## oxygen-vacancy–nitrogen complex near the interface of m-HfO2(001) grown on a-SiO2, 0.5 Å into the monoclinic HfO2 from interface 2
DFT (r2SCAN) results
remark: one site in one model; involves a charge at which the stack's own anions bond to each other; the same calculation in HSE06 missed its lab check
thermodynamic transition level ε(+2/+1) referenced to the valence band maximum of monoclinic HfO2: 0.30 eV
thermodynamic transition level ε(+2/0) referenced to the valence band maximum of monoclinic HfO2: 0.20 eV
thermodynamic transition level ε(+1/0) referenced to the valence band maximum of monoclinic HfO2: 0.10 eV